trigonal Hf$_3$Zn$_2$Ga in P-3m1, no. 164 by LDA (VWN) → density of states within about 0.2 eV of the Fermi level 0.693 states/eV per atom
AuSn2 in C2/c by HSE06 → density of states within about 0.2 eV of the Fermi level 0.368 states/eV per atom
rhombohedral In$_2$Al$_5$As$_4$P$_3$ in R3m, no. 160 by PET-MAD-S 1.6 (machine-learned potential) → shear modulus (Hill average) 37.72 GPa, Young's modulus (Hill average) 95.59 GPa, elastic constant C11 125.4 GPa, elastic constant C12 43.95 GPa, elastic constant C13 34.36 GPa, elastic constant C33 139.9 GPa
TaNb3AsN3 in Pmm2 by PBEsol → volume 12.3 Å³ per atom
tetragonal PtIr$_2$CuAl$_4$ in P4mm, no. 99 by PET-OMat-S (machine-learned potential) → bulk modulus 179 GPa
triclinic ordered AuSeBr$_{0.75}$Cl$_{0.25}$ in P1, no. 1 by r2SCAN → calculated smallest direct gap 0.893 eV
LaLuO3 in Pmn21 by r2SCAN → energy of formation -3.62 eV per atom
RuRh in P-6m2 by LDA+SOC → density of states within about 0.2 eV of the Fermi level 1.042 states/eV per atom, mean Fermi velocity 4.746 10⁵ m/s
monoclinic LiLu$_2$TaO$_6$ in P2$_1$/c, no. 14 by LDA (remark: doubtful) → hole mass (harmonic mean over directions) 2.785 m_e
cubic ZnPdNiIn in F-43m, no. 216 by SevenNet-l3i5 (machine-learned potential) → lowest optical phonon at the zone centre (negative if imaginary) 114.8 cm⁻¹
orthorhombic BeZnSe$_2$ in Pna2$_1$, no. 33 by r2SCAN → lattice constant a 6.585 Å, lattice constant b 7.651 Å, lattice constant c 6.283 Å, density 4.875 g/cm³, mean distance to the nearest neighbour 2.289 Å, mean distance from Zn to its 4 nearest neighbours 2.448 Å
CdI2-type HfS$_2$, at a pressure of 1 GPa by r2SCAN+D3(BJ) → volume 21.7 Å³ per atom
trigonal Li$_2$InO$_2$F in P-3m1, no. 164 by PET-OMAD-S (machine-learned potential) → elastic constant C44 35.10 GPa, Poisson's ratio (Hill average) 0.279, longitudinal speed of sound in a polycrystal 5.329 km/s, transverse speed of sound in a polycrystal 2.949 km/s, elastic Debye temperature 451.1 K
orthorhombic Mg$_3$TeS$_2$ in Cmc2$_1$, no. 36 by r2SCAN → energy of formation -1.44 eV per atom
AgSeO3 in P21/m by HSE06 → lattice constant a 5.417 Å, lattice constant b 7.014 Å, lattice constant c 6.819 Å, density 6.151 g/cm³, mean distance to the nearest neighbour 1.848 Å, β of the conventional cell 101.8 °
monoclinic Mg$_2$AgZn$_2$Hg in C2/m, no. 12, (001) plane strained biaxially by +0.75% by WC → density of states within about 0.2 eV of the Fermi level 0.269 states/eV per atom